First-principles data

formula, symmetry, theory, VRH shear modulus G [GPa], E_Hill [GPa], C11 [GPa], C12 [GPa], C13 [GPa]
Sn3GeS4Se4, "P3m1, trigonal", PBE+D3(BJ), 21.55, 53.94, 118.3, 33.20, 15.35